{"formula": "hydroxylated α-cristobalite SiO2(101) (single silanols, 4.9 OH/nm²)", "case": "reaction O-Ti(C5Me5)(OMe)2* + H2O → O-Ti(C5Me5)(OH)(OMe)* + MeOH (co-reactant's ligand exchange; following O-H* + Ti(C5Me5)(OMe)3 → O-Ti(C5Me5)(OMe)2* + MeOH; the grafted Ti is bonded to one O of the surface), 1.63 nm² cell", "xc": "r2SCAN+rVV10", "remark": "so low a frequency is only rough", "lower bound on the transition state's imaginary frequency [cm-1]": 56}